ordered Ta0.5Nb1.5Se8I (I222) by PBEsol -> ΔH_mix relative to Ta2Se8I (I422) and Nb2Se8I (I422) -0.663 meV atom⁻¹